- BaBiO6Pd (P312, No. 149): HSE06 (remark: doubtful: the run may have ended in a false, metastable or unconverged electronic or spin state) density of states N(E) averaged over approximately EF ± 0.2 eV 0.627 states/eV per atom
- Sc3AgAl2 (P4/mmm): r2SCAN-L (remark: doubtful) density of states N(E) averaged over approximately EF ± 0.2 eV 0.629 states/eV per atom
- Al3PdSr (I4mm, No. 107): r2SCAN-L density of states N(E) averaged over approximately EF ± 0.2 eV 0.434 states/eV per atom
- SnTi2 (P63/mmc, No. 194), pressure: 12 GPa: LDA (remark: doubtful: the average over energy may be far from the value at the Fermi level itself, and can even change the other way) density of states N(E) averaged over approximately EF ± 0.2 eV 0.563 states/eV per atom
- AuMg2Rh (P4/mmm, No. 123): optB88-vdW density of states N(E) averaged over approximately EF ± 0.2 eV 0.289 states/eV per atom
- VPd7 (Fm-3m): HSE06 density of states N(E) averaged over approximately EF ± 0.2 eV 0.568 states/eV per atom, spin polarization ratio near the Fermi energy 68.08 %, largest local magnetic moment (spin contribution) 2.395 Bohr magnetons
- Ge3Pb4Sn (R3m, No. 160): HSE06 density of states N(E) averaged over approximately EF ± 0.2 eV 0.138 states/eV per atom
- Ge2Mo3SiTi3 (P-62m, No. 189), -1% axial strain in the [0001] direction: r2SCAN density of states N(E) averaged over approximately EF ± 0.2 eV 0.729 states/eV per atom, total energy per atom referenced to zero strain 1.013 meV/atom, uniaxial stress σ (positive in tension) -2.189 GPa
- AlCaZn3 (I4mm, No. 107), pressure: 2 GPa: LDA density of states N(E) averaged over approximately EF ± 0.2 eV 0.410 states/eV per atom
- B2Al2N3As (Cmm2): r2SCAN density of states N(E) averaged over approximately EF ± 0.2 eV 0.067 states/eV per atom
- TaZr2Se6 (P-3m1): r2SCAN+D3(BJ) density of states N(E) averaged over approximately EF ± 0.2 eV 0.321 states/eV per atom
- AgInSn8 (C222, No. 21), in the unit cell of AgAuSn8: PBEsol density of states N(E) averaged over approximately EF ± 0.2 eV 0.483 states/eV per atom
- Lu3SSb2 (P-3m1, No. 164), in the unit cell of Sc3Sb2S: HSE06 density of states N(E) averaged over approximately EF ± 0.2 eV 0.214 states/eV per atom
- Cu5SbY (P4/mmm, No. 123): v2-sregTM density of states N(E) averaged over approximately EF ± 0.2 eV 0.509 states/eV per atom
- C3TaTi5 (P31m, No. 157): LDA density of states N(E) averaged over approximately EF ± 0.2 eV 0.937 states/eV per atom
- C5Si2Ta2Ti (P3m1, No. 156), -4.5% (11-20) biaxial strain: r2SCAN density of states N(E) averaged over approximately EF ± 0.2 eV 0.211 states/eV per atom, total energy per atom referenced to zero strain 59.08 meV/atom, half-trace of the in-plane stress tensor (compression negative) -15.49 GPa